Simulation summary

Crystal; System; Method; Remark; Bond dissociation energy at 0 K [eV]
gas-phase dissociation tmeda → (CH3)2NCH2CH2 + NMe2; parent molecule: tetramethylethylenediamine; CCSD(T)//ωB97X-D3(BJ); not checked against measurements; 3.31
cleavage of the TaCl2–OH bond in gas-phase TaCl2(OH); -; PBE0-D3(BJ)//ωB97X-D3(BJ); "not checked against measurements; a ground state's spin is unsure"; 5.25
cleavage of the Ni(CO)2–NH3 bond in gas-phase Ni(CO)2(NH3); -; B2GP-PLYP-D3(BJ)//ωB97X-D3(BJ); not checked against measurements; 1.22
gas-phase dissociation ZrCpMe → ZrMe + Cp; -; r²SCAN-D4//ωB97X-D3(BJ); "not checked against measurements; a ground state's spin is unsure"; 4.47
gas-phase dissociation TiCl3(NEtMe) → TiCl2(NEtMe) + Cl; -; r²SCAN-D4//ωB97X-D3(BJ); not checked against measurements; 4.41
the gas-phase dissociation In(OMe)3 → In(OMe)2 + OCH3; -; B2GP-PLYP-D3(BJ)//ωB97X-D3(BJ); not checked against measurements; 2.83
gas-phase dissociation AlH2(SiMe3) → AlH(SiMe3) + H; -; CCSD(T)//ωB97X-D3(BJ); not checked against measurements; 3.49
gas-phase bond fission of NbCl5(PH3) yielding NbCl4(PH3) + Cl; -; ωB97M-V//ωB97X-D3(BJ); not checked against measurements; 2.76
gas-phase dissociation InH(OMe) → In(OMe) + H; -; B2GP-PLYP-D3(BJ)//ωB97X-D3(BJ); not checked against measurements; 0.72
gas-phase bond fission of GaH2Br yielding GaHBr + H; -; r²SCAN-D4//ωB97X-D3(BJ); not checked against measurements; 3.16
Ru–I bond in gas-phase RuI; -; ωB97M-V//ωB97X-D3(BJ); "not checked against measurements; includes a large, rough spin-orbit shift; an atom's spin-orbit lowering may be too small"; 2.72
gas-phase dissociation HtBu-amd → (CH3)2CNC(CH3)NHC(CH3)3 + CH3; parent molecule: N,N'-di-tert-butylacetamidine; r²SCAN-D4//ωB97X-D3(BJ); not checked against measurements; 2.67